First-principles data

YNiC in P4<sub>2</sub>/mmc, No. 131
functional: r2SCAN
resistivity at 300 K (a): 6.2 μΩ cm
resistivity at 300 K (c): 100 μΩ cm

BeCdSn<sub>2</sub>As<sub>4</sub> in I-42m, No. 121, at 300 K
functional: r²SCAN+rVV10
frequency below which heat is carried (50%): 38 cm-1
frequency below which heat is carried (90%): 88 cm-1

AgGeSbO<sub>5</sub> in C2/c, No. 15, at 600 K
functional: r2SCAN
frequency below which heat is carried in 100 nm grains (50%): 92 cm-1
frequency below which heat is carried in 100 nm grains (90%): 408 cm-1

KBa<sub>2</sub>P<sub>5</sub>O<sub>15</sub> in Pc, No. 7
functional: r2SCAN
elastic constant (C44): 20.0 GPa
elastic constant (C55): 26.2 GPa
elastic constant (C66): 24.3 GPa
elastic constant (C15): 1.8 GPa
elastic constant (C25): 0.0 GPa
elastic constant (C35): 7.3 GPa

lithium hexafluorohafnate (Li<sub>2</sub>HfF<sub>6</sub>) in P-31m, No. 162
functional: r2SCAN
highest phonon frequency: 607 cm-1
highest longitudinal phonon frequency at gamma: 607 cm-1
mean phonon frequency: 297 cm-1
Debye temperature of the mean phonon frequency: 570 K
widest phonon gap: 7 cm-1
zero point energy: 55.3 meV/atom

Ca<sub>3</sub>Cu<sub>2</sub>O<sub>5</sub> in Immm, No. 71, at 300 K
functional: r2SCAN
frequency below which heat is carried (50%): 115 cm-1
frequency below which heat is carried (90%): 270 cm-1

ZnBeTe<sub>2</sub> in Pmc2<sub>1</sub>, No. 26
functional: r²SCAN and r²SCAN+rVV10
electronic permittivity: 7.28
ionic permittivity: 1.86
refractive index: 2.70
birefringence: 0.047
reflectance below the gap: 0.211
electronic polarisability: 16.3 Å³ per formula unit

La<sub>3</sub>V<sub>2</sub>N<sub>6</sub> in I4/mmm, No. 139
functional: r2SCAN
highest phonon energy: 96 meV

HgCrO4 in Cmcm
functional: r²SCAN with spin–orbit coupling
undoped Seebeck coefficient with scattering by density of states (900 K): -254 μV/K

delta-Ni<sub>5</sub>Ga<sub>3</sub>
functional: r2SCAN
resistivity rise at 300 K: 0.37 % per K
resistivity at 77 K: 2.0 μΩ cm
resistivity of 8nm wire along best of three axes at 300 K: 27 μΩ cm
current weighted mean free path at 300 K: 11 nm
Drude lifetime at 300 K: 21 fs
electronic thermal conductivity by Wiedemann Franz at 300 K: 53 W/(m K)

CaZr<sub>2</sub>IrO<sub>8</sub> in Cmmm, No. 65
functional: r²SCAN and HSE06
highest polar longitudinal frequency: 805 cm-1

ordered Cs<sub>0.5</sub>Rb<sub>0.5</sub>CaBi in P4mm, No. 99, at 600 K
functional: r²SCAN+rVV10
lattice thermal conductivity (a): 0.81 W/(m K)
lattice thermal conductivity (b): 0.81 W/(m K)
lattice thermal conductivity (c): 0.33 W/(m K)